First-principles data

| crystal | space group | theory | mean density of states in a window of roughly ±0.2 eV centred on E_F [states/eV per atom] | average Fermi velocity [10⁵ m/s] | VRH shear modulus G [GPa] | E_Hill [GPa] | C11 [GPa] | C12 [GPa] |
|---|---|---|---|---|---|---|---|---|
| cubic Li₂AgAl | F4̄3m | GGA-PBEsol | 0.321 | 9.952 | 30.63 | 77.64 | 73.88 | 46.55 |